| Formula | System | Theory | Nearest-neighbour Ru–Ir spacing (minimum) [Å] | Ru solute Bader net charge [e] | Normal expansion relative to the clean grain boundary [Å] |
|---|---|---|---|---|---|
| Ru at the (221)[1-10] Σ9 STGB of fcc Ir | substituting for Ir, 1.13 solute atoms per nm² | r²SCAN | 2.67 | 0.42 | 0.00 |